First-principles data

Within r2SCAN meta-GGA, the titanium gallium carbide Ti3GaC (Cmcm, No. 63) is found to have a net spin moment of 0.00 μB per atom.
Na3LiZn2Si2S8 (P-4) was studied in r2SCAN meta-GGA, where its net spin moment equals 0.00 μB per atom.
Within DFT (PBEsol), the bismuth scandium hafnium oxide BiScHf2O8 (P2, No. 3) is found to have a net spin moment of 0.00 μB per atom.
Ge2Si2O7 (C2) was studied in r2SCAN meta-GGA, where its net spin moment equals 0.00 μB per atom.